compound	functional	remark	energy of the segregated solute minus that at its most stable site in bulk Rh [eV]
C grain-boundary diffusion in fcc Rh along the Σ5 (210)[001] symmetric tilt boundary	GGA-PBEsol	the same calculation in r2SCAN missed its lab check	-1.09